Q: What does SevenNet-l3i5 (machine-learned potential) give for Te$_{3}$O$_{4}$ in Pmmm, no. 47 (remark: doubtful: it includes the strain energy of another functional's geometry)?
A: The formation energy per atom is -0.50 eV/atom.

Q: What does DFT-PBEsol give for Sc$_{2}$InAl$_{3}$Cu$_{3}$O$_{12}$ in Cm, no. 8?
A: The formation energy per atom is -2.25 eV/atom.

Q: What does DFT-PBE give for Mg3CdZn2S6 in P3m1 (remark: doubtful: it includes the strain energy of another functional's geometry)?
A: The formation energy per atom is -1.08 eV/atom.

Q: What does optB86b-vdW give for FePtNi$_{2}$ in C2/m, no. 12 (remark: doubtful: it includes the strain energy of another functional's geometry)?
A: The formation energy per atom is -0.06 eV/atom.

Q: What does DFT-PBEsol give for Y$_{2}$Mn$_{2}$AlSb in Amm2, no. 38?
A: The formation energy per atom is -0.29 eV/atom.

Q: What does PET-MAD-S 1.6 (machine-learned potential) give for GaAl$_{2}$N$_{3}$ in Cm, no. 8 (Cm configuration, 50% heteroatomic pairs)?
A: The formation energy per atom is -1.33 eV/atom.

Task: estimate the DFT-PBEsol result for Sn$_{2}$PbSi in Pmm2, no. 25 (remark: doubtful: it includes the strain energy of another functional's geometry).
Answer: formation energy per atom 0.24 eV/atom

Q: What does MACE-MPA-0 (machine-learned potential) give for CoNiAl2 in Fm-3m?
A: The formation energy per atom is -0.61 eV/atom.

Task: estimate the RPBE result for RbVMnO$_{6}$ in Imma, no. 74.
Answer: formation energy per atom -1.51 eV/atom

Q: What does DFT (LDA) give for Ta$_{3}$Nb$_{3}$C$_{2}$N in P3, no. 143 (remark: doubtful: it includes the strain energy of another functional's geometry)?
A: The formation energy per atom is -0.86 eV/atom.

Task: estimate the DFT (LDA) result for Pb$_{2}$HfSnO$_{6}$ in P4/mmm, no. 123 (remark: doubtful: it includes the strain energy of another functional's geometry).
Answer: formation energy per atom -2.31 eV/atom

Task: estimate the DFT-PBE result for SnSb7 in R3m.
Answer: formation energy per atom 0.01 eV/atom

Task: estimate the DFT-PBEsol result for AlV2O4 in Fd-3m (started as Fd-3m) (remark: doubtful).
Answer: formation energy per atom -2.42 eV/atom

Q: What does DFT-PBEsol give for L12 Fe$_{3}$Ge?
A: The formation energy per atom is -0.13 eV/atom.

Q: What does PBE+U give for Sr$_{2}$PrMn$_{3}$O$_{9}$ in C2/c, no. 15?
A: The formation energy per atom is -2.65 eV/atom.

Task: estimate the PET-MAD-S 1.6+D3(BJ) (machine-learned potential) result for ZrSnS$_{4}$ in P2/m, no. 10.
Answer: formation energy per atom -1.21 eV/atom

Q: What does rev-vdW-DF2 give for MoReTe$_{4}$ in Cm, no. 8?
A: The formation energy per atom is -0.04 eV/atom.

Task: estimate the DFT-PBEsol result for In$_{2}$GaAlSe$_{6}$ in P$\bar{6}$m2, no. 187.
Answer: formation energy per atom -0.46 eV/atom

Q: What does DFT (LDA) give for SnSi$_{2}$C$_{3}$ in Cmc2$_{1}$, no. 36 (remark: doubtful: it includes the strain energy of another functional's geometry)?
A: The formation energy per atom is 0.09 eV/atom.

Task: estimate the DFT-PBE result for Ta$_{2}$Co$_{3}$Ag in R$\bar{3}$m, no. 166.
Answer: formation energy per atom 0.15 eV/atom

Q: What does DFT-PBEsol give for MgZnO$_{2}$ in C2/m, no. 12?
A: The formation energy per atom is -2.11 eV/atom.

Q: What does DFT (LDA) give for WMoS$_{2}$Se$_{2}$ in P3m1, no. 156 (remark: doubtful: it includes the strain energy of another functional's geometry)?
A: The formation energy per atom is -0.86 eV/atom.

When MnO2 (pyrolusite, P42/mnm) is measured, the formation enthalpy is -520.03 kJ/mol (298 K).
Q: What does DFT (LDA) give for MnO$_{2}$ in Fm$\bar{3}$m, no. 225 (remark: doubtful)?
A: The formation energy per atom is -1.57 eV/atom.

Task: estimate the r2SCAN+D4 result for Sb$_{2}$TeSe in P3m1, no. 156 (remark: doubtful: it includes the strain energy of another functional's geometry).
Answer: formation energy per atom -0.15 eV/atom